DFT results

We ran WC on MgZnO2 (R3m) (+1% biaxial strain in the (0001) plane) and found that its energy relative to the unstrained cell is 1.878 meV/atom and its mean in-plane stress, positive in tension is 2.351 GPa.